Compound; Space group; Case; Functional; Remark; Result
orthorhombic zinc silicon nitride; Pna2₁, no. 33; -; r2SCAN; -; "BTE-calculated LTC along the a axis at 300 K using r2SCAN 50.73 W/m-K; lattice thermal conductivity along the b axis at 300 K (BTE, r2SCAN) 52.18 W/m-K; c-axis phonon thermal conductivity κph at T = 300 K (Boltzmann transport equation, r²SCAN meta-GGA) 60.24 W/m-K; phonon mean free path at 50% cumulative lattice thermal conductivity at 300 K (BTE, r2SCAN) 701.4 nm; Tr(κL)/3 of the isotopically pure material at 300 K (BTE, r2SCAN functional) 56.23 W/m-K; four-phonon contribution to the total scattering rate of heat-carrying phonons at 300 K (BTE, r2SCAN) 4.0 %"
chalcopyrite cadmium silicon diphosphide; -; -; r²SCAN+rVV10; -; cell volume per atom 21.1 A^3/atom
hexagonal GaIr₃U₂; P6₃/mmc, no. 194; -; r2SCAN; -; "D_calc 17.70 g/cm³; formation energy with respect to competing phases -36 meV per atom; atomization energy per atom 6.61 eV/atom; DOS at EF 0.84 per eV per atom"
rhombohedral CrSc₃Mg₂S₈; R-3m, no. 166; -; Boltzmann equation in r²SCAN; without scattering by spins; "highest-to-lowest directional ratio of lattice thermal conductivity κl at 300 K obtained by solving the BTE with r2SCAN force constants 1.02; smallest eigenvalue of the κL tensor at 300 K (r2SCAN-BTE) 11.51 W/m-K; κl,avg at T = 300 K (r²SCAN) 11.6 W/m-K"
orthorhombic GaCdSbS; Pmn2₁, no. 31; -; HSE06; -; calculated E_gap 0.98 eV
rhombohedral ZnCd₄O₅; R3m, no. 160; -; r2SCAN; -; K0 111 GPa
CuHgMn2O6; P1; -; r²SCAN+U; -; K0 157 GPa
orthorhombic Ni₂Th₄C₅; Pmmm, no. 47; -; r2SCAN; -; "D_calc 10.51 g/cm³; formation energy with respect to competing phases 55 meV per atom; atomization energy per atom 6.83 eV/atom; DOS at EF 0.78 per eV per atom"
trigonal GeSiO₄; P3₁21, no. 152; temperature: 300; r2SCAN; -; "highest principal lattice thermal conductivity (LTC) at 300 K from an r2SCAN phonon BTE calculation 9.40 W/m-K; Tr(κL)/3 of the isotopically pure material at 300 K (BTE, r2SCAN functional) 6.39 W/m-K; four-phonon contribution to the total scattering rate of heat-carrying phonons at 300 K (BTE, r2SCAN) 22.0 %; phonon mean free path at 50% cumulative lattice thermal conductivity at 300 K (BTE, r2SCAN) 41.1 nm; BTE-calculated LTC along the a axis at 300 K using r2SCAN 4.82 W/m-K; lattice thermal conductivity along the b axis at 300 K (BTE, r2SCAN) 4.82 W/m-K"
rhombohedral Sn₂NaAs₂; R-3m, no. 166; (0001) surface; r²SCAN+rVV10; -; work function Φ 4.81 eV
hexagonal GaInZn₂O₅; P6₃/mmc, no. 194; -; HSE06; -; cell volume per atom 11.8 A^3/atom
monoclinic Mn₂Na₃SbO₆; C2/m, no. 12; -; r²SCAN+U; -; net magnetization 0.00 μ_B/atom
orthorhombic Ir₃Fe₅; Cmmm, no. 65; (221) surface; r²SCAN+rVV10; -; surface energy σ 2.81 J/m2
tetragonal ZnLi₂GeS₄; I-4, no. 82; -; HSE06; -; E_f -1.01 eV/atom
tetragonal Zr₂Sb; I4/mmm, no. 139; -; the bands' velocities (r²SCAN, with PBEsol's spin-orbit correction); -; ħω_p (r2SCAN, incl. any SOC correction) 3.60 eV
orthorhombic HgErCsSe₃; Cmcm, no. 63; -; HSEsol; -; "D_calc 6.76 g/cm³; formation energy with respect to competing phases -13 meV per atom"